Calculated properties

We ran PBEsol ΔSCF on r2SCAN+rVV10 geometries on a surface Ta atom (bonded to 10 Ta, and to O of the adsorbate; 0.1 Å above the adsorbate-free surface's top heavy atom; one of 2 alike) beside reacted OH (split into O (on Ta) and H (on Ta)) on clean Ta(110) (coverage 0.81 per nm²) (remark: other products may be lower) and found that its Ta 4f7/2 binding energy (referenced to the Fermi level, calibrated to one measured line) is 22.23 eV and its Ta 4f7/2 CLS relative to the substrate component is 0.66 eV.